| Compound | Space group | Method | Electron density-of-states effective mass (HSE06) [m_0] |
|---|---|---|---|
| Nb2O6Sr | P2_1/c | HSE06 with spin-orbit coupling where it matters, at 300 K | 2.62 |
| Ga2GeO5 | Pnnm | HSE06 with spin-orbit coupling where it matters, at 300 K | 0.32 |
| cubic perovskite O3PbZr | - | HSE06 with spin-orbit coupling where it matters, at 300 K | 0.68 |
| AlGaO4Zn | Imma | HSE06 with spin-orbit coupling where it matters, at 300 K | 0.32 |